Calculated properties

According to PBEsol, FeCo2Ni in P4/mmm (+2.4% biaxial strain in the (001) plane) has a net magnetic moment μ of 1.58 μB/atom.
At the r²SCAN level, an atomically thin sheet of MoHfS4 (at the lattice parameters of MoReS4) shows a N(E) within ~0.2 eV of EF of 0.406 states/eV per atom.
According to PBEsol, ordered Ba0.5Sr0.5Al4 in No. 65 (remark: doubtful: it includes the strain energy of another functional's geometry) has a formation enthalpy of -0.23 eV/atom.
At the PBE level, ordered Sn0.125Si0.375Ge0.5 in No. 38 (+2.4% equibiaxial strain in (010)) shows a theoretical energy gap of 0.00 eV.